DFT results

Formula  Symmetry  System  Theory  Remark  Result
Si3Ge (P-4m2) with Bi on 4.17% of the Si sites (1.5×10²¹ cm⁻³)  -  ordered alloy, periodic array of neutral dopants, site beside 2 Si and 2 Ge, at the undoped r2SCAN lattice, site symmetry mm2  r2SCAN  not checked against measurements; another form is close in energy, and other methods may prefer it; rough, as the carriers share unlike valleys  mean stress-free linear lattice strain 0.738 %; (c − c₀)/c₀ expected on cell optimisation 0.784 %; lattice strain perpendicular to the c axis upon cell relaxation 0.715 %; relative change in lattice parameter per unit dopant concentration 4.90 Å³; calculated ΔEg from dopant-induced strain only 0.046 eV
β-Si3N4(10-10) with surface group densities of 4.5 nm⁻² for NH2 and 4.5 nm⁻² for NH  -  etch step (*N)3Si(NH2) + HF(g) + HF(g) → (*N)3SiF + HF(g) + NH3(g) (HF replacing NH2, with a second HF as the proton's relay), 1.32 nm² cell  r²SCAN+rVV10  -  calculated initial thin-slab band gap including surface states 4.13 eV; calculated E_LUMO − E_HOMO of the reacted thin slab (surface states counted, any gas product removed) 4.28 eV
bare Cu(100)  -  ordered monolayer of the carboxylic acid C5H10O2 (R-COOH → RCOO* + ½ H2, R = butyl), 3.94 molecules per nm², 1 per cell  rev-vdW-DF2  this kind of calculation missed its lab check; such tilts were far too large  θ_tilt of the chains (vs surface normal) 57 °
4H-SiC  P63mc, hexagonal  Co interstitial defect  r²SCAN with HSE06 band edges  a lower state may be missing; a charge may not be stable  ZPL energy for hole capture by the 0 charge state 1.68 eV; relaxation energy for hole capture in charge state 0 0.60 eV; luminescence band width at room temperature for capture of a hole by the defect with charge 0 0.49 eV
clean TiN(100)  -  surface Ti atom (bonded to 5 N, and to C of the adsorbate; 0.1 Å below the adsorbate-free surface's top heavy atom) beside intact adsorbed GaEt3, coverage 0.86 per nm²  r²SCAN ΔSCF on r²SCAN+rVV10 geometries  its lab check passed, but had no case like this  Ti 2p3/2 BE shift from the substrate signal 0.07 eV; initial-state Ti 2p3/2 chemical shift referenced to the substrate signal 0.17 eV; Ti 2p3/2 final-state shift vs. the substrate line -0.10 eV
SiBr2I(ads) on TaSi2(10-12) with Si termination  -  -  optB88-vdW//rev-vdW-DF2  the same calculation in rev-vdW-DF2 missed its lab check; some starts fell apart, so it may be short-lived  ΔEf [HBr(g)/SiH4(g)/HI(g)/H2(g) reference] -3.59 eV
tetragonal (P42/nmc) ZrO2 with Co on 3.12% of the cation sites and compensating vacancies on 1.56% of the O sites  -  stress-free, one quasi-random Zr31CoO63 cell  PBEsol  not checked against measurements  mean electronic dielectric constant 5.59
low-density amorphous InGaZnO4 (5.24 g/cm³)  -  O atom (of a hydroxyl; neighbours Zn at 2.05 Å (which has 4 O), In at 2.16 Å (5 O); H at 0.962 Å; 0.96 Å from the defect) at interstitial H (charge -1; as a hydroxyl; nearest metals Zn at 2.7 Å, In at 2.8 Å, Ga at 2.8 Å, In at 3.0 Å and Zn at 3.1 Å)  LAK on r²SCAN geometries  such values missed their lab check; a learned potential made the glass; metals trap two of the electrons, and in HSE06 such forms are almost never as stable as charge +1; includes a lasting rearrangement of the glass  ¹⁷O quadrupolar coupling constant C_Q -7.45 MHz; asymmetry parameter η of the electric field gradient tensor 0.50
otherwise H-terminated Si(001)-(2×1)  -  reaction SiCl4(g) → SiCl3* + Cl* (dissociative adsorption; SiCl3 goes to the Ge atom and Cl to the Si atom) at neighbouring atoms of two dimers in one row (bare Si and bare Ge), 2.36 nm² cell  transition-state theory on rev-vdW-DF2//r²SCAN+rVV10  r2SCAN+rVV10 missed its lab check on barriers  common logarithm of the barrier-crossing frequency per free site, in s⁻¹, from the gas at 1 Torr and 400 °C 2.4; common logarithm of the barrier-crossing frequency per free site, in s⁻¹, from the gas at 1 Torr and 600 °C 2.4; common logarithm of the barrier-crossing frequency per free site, in s⁻¹, from the gas at 1 Torr and 800 °C 2.4; common logarithm of the barrier-crossing frequency per free site, in s⁻¹, from the gas at 1 Torr and 1000 °C 2.4; common logarithm of the rate constant in s⁻¹ for the adsorbed reactant to cross the barrier at 400 °C 11.0; common logarithm of the rate constant in s⁻¹ for the adsorbed reactant to cross the barrier at 600 °C 11.3
Re(0001) with a terrace Br density of 1.0 per nm²  -  etch step *ReBr + *Br → ReBr2(g) (the Re is an adatom, and takes Br from the terrace), 1.05 nm² cell  rev-vdW-DF2//r²SCAN+rVV10  not checked against measurements  reaction energy with the adsorbed products as the final state 0.20 eV
amorphous-phase HfO2, θ(F) = 6.7 nm⁻²  -  reaction Hf* + 4 F* + SiCl4(g) → Hf vacancy + HfF3Cl(g) + SiFCl3(g) at a top Hf atom (originally bonded to 5 F and 1 O), 1.19 nm² cell  r²SCAN+rVV10  this method missed its lab check on which materials etch; one patch of a glass that a learned potential made; the surface is metastable, as it has a lower form  overall reaction energy per removed atom 3.95 eV
gaseous TaF2Cl3  -  name: trichlorodifluorotantalum  r²SCAN-D4//ωB97X-D3(BJ)  not checked against measurements  vertical ionization energy 11.61 eV; IE_ad 10.51 eV; vertical electron affinity 1.36 eV; adiabatic EA 2.07 eV; vertical photodetachment energy of the anion 2.51 eV
rutile GeO2  P42/mnm, tetragonal  H–vacancy defect pair (H_{i}–v_{Ge}), in its lowest form at each charge  HSEsol  not checked against measurements  V_rel (q = -3, EF = VBM) 6.9 Å³; defect relaxation volume in charge state -3 at EF = E_CBM -18.0 Å³; rate of change of the formation energy with equibiaxial tensile strain in (001), charge -3, Fermi level at the top of the valence band -236 meV/%; ∂E_form/∂ε for [100] uniaxial loading with free lateral relaxation, tensile strain positive, charge -3, Fermi energy at the VBM -62 meV/%
the gas-phase dissociative electron attachment e⁻ + GeCl(NH2)3 → GeCl(NH2)2⁻ + NH2  -  -  B2GP-PLYP-D3(BJ)//ωB97X-D3(BJ)  not checked against measurements  reaction threshold energy from thermochemistry at 0 K 1.29 eV
amorphous In-Zn oxide (In:Zn = 1:1)  -  In atom (neighbours O at 2.07, 2.14, 2.20 and 2.21 Å; H at 1.81 Å; nearest metal Zn at 2.94 Å; 1.81 Å from the defect) at interstitial H (charge -1; as H on metal; nearest metals In at 1.8 Å, Zn at 2.3 Å, Zn at 2.6 Å, Zn at 2.7 Å and In at 3.2 Å)  LAK on r²SCAN geometries  such values missed their lab check, which had only other elements; a learned potential made the glass; usually not the lowest form at this charge  C_Q(¹¹⁵In) 413 MHz; asymmetry parameter η of the electric field gradient tensor 0.28
amorphous GeS2  -  one Ar atom, at one cell's lowest site, centred 3.01 Å from the nearest atom of the undisturbed glass, closest contact Ar to S 3.46 Å  r²SCAN+rVV10  not checked against measurements; a learned potential made the glass  solution energy E_sol (gas-phase reference, negative = bound) -0.09 eV; zero-point vibrational energy (ZPVE) correction to the solution energy 0.01 eV